[ωB97M-V//PBE0-D3(BJ)] gas-phase reaction Ti(NMe2)4(py) → Ti(NMe2)4 + pyridine, py: pyridine (remark: not checked against measurements): bond dissociation enthalpy (BDE) at 298 K = 28.7 kJ/mol, Gibbs free energy of reaction at 298 K and 1 bar = -27 kJ/mol, Gibbs free energy of reaction at 500 K and 1 bar = -65 kJ/mol, Gibbs free energy of reaction at 700 K and 1 bar = -103 kJ/mol
[CCSD(T)//PBE0-D3(BJ)] gas-phase reaction HfCl4(NCMe) → HfCl4 + MeCN, NCMe: acetonitrile (remark: not checked against measurements): bond dissociation enthalpy (BDE) at 298 K = 67.2 kJ/mol